When cleavage along the (211) plane of CaO (Fm3̄m) (cut between atomic planes 0.98 Å apart, with Ca and O outermost on both sides) is calculated with r²SCAN, the areal density of broken bonds is 28.4 per nm² and the P-wave modulus perpendicular to the plane is 225 GPa.
We ran r²SCAN on cleavage along the (310) plane of C (Fd3̄m) (a cut that shares one atomic plane's atoms between the two sides) (remark: this cut was chosen for its relaxed work, and a flat one may break fewer bonds) and found that its areal density of broken bonds is 30.0 per nm².